We ran DFT-LDA on trigonal Ga₂In₂PSb₃ (P3m1, #156) and found that its E_form is -0.05 eV atom⁻¹.